Task: estimate the PBEsol result for Ba2MoAgO6 in C2/m.
Answer: E_f -2.2 eV per atom

Task: estimate the PBEsol result for FeRuPtAu5 in No. 25.
Answer: E_f 0.2 eV per atom

Q: What does MACE-MPA-0 (machine-learned potential) give for Ru2NiAl2 in No. 107?
A: The E_f is -0.4 eV per atom.

Q: What does optB88-vdW give for Ir5NiCu4 in P3m1 (remark: doubtful: it includes the strain energy of another functional's geometry)?
A: The E_f is 0.1 eV per atom.

Task: estimate the PBEsol result for Ti6CoPd in No. 200.
Answer: E_f -0.3 eV per atom

Q: What does MACE-MPA-0 (machine-learned potential) give for Mg3CdSn2S6 in No. 99 (remark: doubtful: it includes the strain energy of another functional's geometry)?
A: The E_f is -0.6 eV per atom.

Task: estimate the PBEsol result for In3Ga3PSb5 in No. 25.
Answer: E_f 0.0 eV per atom

Q: What does SevenNet-0 (machine-learned potential) give for CsKPdSi2 in No. 187?
A: The E_f is 0.1 eV per atom.

Q: What does PET-OMat-S (machine-learned potential) give for UFe5Si3 in No. 123?
A: The E_f is -0.4 eV per atom.

Q: What does r2SCAN+rVV10 give for VHf2Pt2S10 in No. 164 (remark: doubtful: it includes the strain energy of another functional's geometry)?
A: The E_f is -1.1 eV per atom.

Q: What does HSE06 give for MgZn4S3Se2 in No. 160?
A: The E_f is -1.0 eV per atom.

Q: What does PET-OMAD-S (machine-learned potential) give for YZnSb in No. 194?
A: The E_f is -0.6 eV per atom.

Task: estimate the r2SCAN+D3(BJ) result for CsCuC2 in No. 123.
Answer: E_f 0.2 eV per atom

Q: What does rSCAN give for Hf2TaRu in No. 123?
A: The E_f is -0.4 eV per atom.

Task: estimate the HSE06 result for MoPt3Si2 in No. 123 (remark: doubtful: it includes the strain energy of another functional's geometry).
Answer: E_f -0.3 eV per atom

Task: estimate the r²SCAN result for RbLiGeF6 in P312.
Answer: E_f -3.0 eV per atom

Q: What does PBEsol give for LiBGeS4 in No. 82?
A: The E_f is -0.6 eV per atom.

Task: estimate the LDA result for silver gallium diselenide in No. 40 (remark: doubtful: it includes the strain energy of another functional's geometry).
Answer: E_f -0.3 eV per atom
When AgGaSe2 (I-42d) is measured, the formation enthalpy is -239.4 kJ/mol (298 K, EMF).

Q: What does PET-MAD-S 1.6 (machine-learned potential) give for chalcopyrite silver aluminum diselenide?
A: The E_f is -0.7 eV per atom.

Task: estimate the HSE06 result for KAcCl4 in Fd-3m.
Answer: E_f -2.5 eV per atom

Q: What does PBEsol give for FeCoIn in No. 107?
A: The E_f is 0.1 eV per atom.

Q: What does revTPSS give for PbGe3Te4 in No. 6 (remark: doubtful: it includes the strain energy of another functional's geometry)?
A: The E_f is -0.1 eV per atom.

Q: What does r²SCAN give for Nb6AlGa in No. 115?
A: The E_f is -0.2 eV per atom.

Q: What does LDA give for Pd6Si in P4/mmm?
A: The E_f is -0.4 eV per atom.